We ran transition-state theory on ωB97M-V//r²SCAN+rVV10 on the reaction O-H* + HfI4 → O-HfI3* + HI at a full inhibitor layer of bis(dimethylamino)dimethylsilane (bound by SiMe2(NMe2)2 + H* → SiC4H12N* + C2H7N; 2.1 per nm²) on amorphous SiO2 with 4.1×10¹⁴ OH/cm² (1.45 nm² supercell, gas pressure 10 Pa) (remark: not checked against measurements; one patch of a glass that a learned potential made; the slab has a lower form; with estimated vibrations) and found that its Arrhenius parameter E_a for the rate constant from the adsorbed state at 250 °C is 0.76 eV, its log10[k(250 °C)/s⁻¹] for the adsorbed precursor state reacting is 5.8, its log10 of the rate constant of the reverse reaction in s⁻¹ at 250 °C is 9.4 and its lg of the reactive collision probability at the surface at 250 °C is -1.7.
When the reaction N-H* + MoO2Cl2 → N-MoO2Cl* + HCl at a full inhibitor layer of 1,2,4-triazole (bound by triazole + NH2* → C2H2N3* + NH3; 3.4 per nm²) on amorphous Si3N4 with 4.3×10¹⁴ cm⁻² NH2 and 4.3×10¹⁴ cm⁻² NH (1.16 nm² supercell, gas pressure 10 Pa) is calculated with transition-state theory on HSE06-D3(BJ)//r²SCAN+rVV10 (remark: not checked against measurements; its edge-sharing tetrahedra may be unusually reactive; one patch of a glass that a learned potential made; the slab has a lower form; with estimated vibrations), the Arrhenius parameter E_a for the rate constant from the adsorbed state at 400 °C is 1.74 eV, the log10[k(400 °C)/s⁻¹] for the adsorbed precursor state reacting is 0.2 and the lg of the reactive collision probability at the surface at 400 °C is -7.6.